Simulation summary

[HSEsol] Ca3Po4Sr (space group Pm-3m), +0.5% isotropic strain within the (110) plane: theoretical direct band gap = 2.084 eV, 50th-percentile optical transition energy = 5.034 eV
[DD-r2SCANH] wurtzite-derived N3PZn2, +2.4% strain along [100], no Poisson relaxation: theoretical direct band gap = 5.320 eV
[GW (G0W0@PBE)] C16H48Ge4In2P2 (space group P-1): theoretical direct band gap = 5.604 eV
[WC] O6PbSrTe (space group P312), cell parameters taken from SrSnTeO6: theoretical direct band gap = 2.362 eV
[r2SCAN+D3(BJ)] Sb2SSeTe (space group C2/m), -3% biaxial strain in the (100) plane (remark: doubtful: the gap is so narrow that the bands may be crossed or inverted): theoretical direct band gap = 0.025 eV
[GW (G0W0@HSE06)] C6N6PtRb2 (space group P-31m): theoretical direct band gap = 9.773 eV
[B3LYP] Cs2MgPb (space group Cmcm): theoretical direct band gap = 0.856 eV
[DSH] Ag2Br2HgI2 (space group P1): theoretical direct band gap = 3.359 eV
[HSE06] Cd4HgSe6Zn (space group P1): theoretical direct band gap = 1.287 eV
[rev-vdW-DF2] AlInS2Se (space group Cmc21), -1.5% isotropic strain within the (010) plane: theoretical direct band gap = 1.574 eV
[r2SCAN] MoO8SrTl2W (space group R3m): theoretical direct band gap = 4.001 eV
[LAK] LiAlPb2O6 (space group P-31m): theoretical direct band gap = 0.418 eV